Calculated properties

the study of a defect (r²SCAN, against HSE06's band edges) predicts that bromine in an interstitial position in Cu2HgSnSe3S (space group Cm) has a mid-gap defect formation energy in the most favourable chemical-potential limit of 2.54 eV and an interstitial formation energy at mid-gap (elemental reference) of 1.46 eV.